Bi$_2$SrBaSb$_2$ in Cm by PET-OMAD-S (machine-learned potential) -> shear modulus (Hill average) 13.01 GPa, Young's modulus (Hill average) 34.17 GPa
Ru in Fm-3m by MACE-MPA-0 (machine-learned potential) -> shear modulus (Hill average) 214.8 GPa, Young's modulus (Hill average) 527.0 GPa, elastic constant C11 524.3 GPa, elastic constant C12 220.5 GPa, elastic constant C44 270.9 GPa, Poisson's ratio (Hill average) 0.227; vs measured: Ru (P63/mmc): Young's modulus = 412 GPa; Ru (hcp, P63/mmc): shear modulus = 173 GPa (298 K, annealed), Poisson's ratio = 0.25
γ-MoC by MACE-MPA-0 (machine-learned potential) -> shear modulus (Hill average) 146.3 GPa, Young's modulus (Hill average) 387.4 GPa, elastic constant C11 548.4 GPa, elastic constant C12 225.7 GPa, elastic constant C13 258.1 GPa, elastic constant C33 758.3 GPa
Ni$_3$PtCo$_3$Fe in P$\bar{4}$m2 by EAM (force field) -> shear modulus (Hill average) 60.41 GPa, Young's modulus (Hill average) 162.9 GPa, elastic constant C11 226.8 GPa, elastic constant C12 152.6 GPa, elastic constant C13 163.0 GPa, elastic constant C33 198.7 GPa
GePbCSn in Pmm2 by PET-MAD-S 1.6 (machine-learned potential) (remark: doubtful: it relaxed to a cell whose proportions differ from the given one's by over 8%) -> shear modulus (Hill average) 22.15 GPa, Young's modulus (Hill average) 59.78 GPa, Poisson's ratio (Hill average) 0.349, longitudinal speed of sound in a polycrystal 3.623 km/s, transverse speed of sound in a polycrystal 1.742 km/s, elastic Debye temperature 204.0 K
Pd$_4$Ba$_2$PGe$_3$ in P4mm by PET-OMat-S (machine-learned potential) -> shear modulus (Hill average) 34.54 GPa, Young's modulus (Hill average) 89.08 GPa, elastic constant C11 117.2 GPa, elastic constant C12 36.59 GPa, elastic constant C13 54.41 GPa, elastic constant C33 109.6 GPa
In3Ga2AlN6 in P3m1 by DFT-PBEsol -> shear modulus (Hill average) 70.71 GPa, Young's modulus (Hill average) 184.5 GPa, elastic constant C11 253.8 GPa, elastic constant C12 107.6 GPa, elastic constant C13 96.17 GPa
SnSi$_5$ in C2/m by PET-OMat-S (machine-learned potential) -> shear modulus (Hill average) 48.67 GPa, Young's modulus (Hill average) 120.1 GPa, Poisson's ratio (Hill average) 0.234, Vickers hardness (empirical estimate) 7.349 GPa, longitudinal speed of sound in a polycrystal 6.647 km/s, transverse speed of sound in a polycrystal 3.917 km/s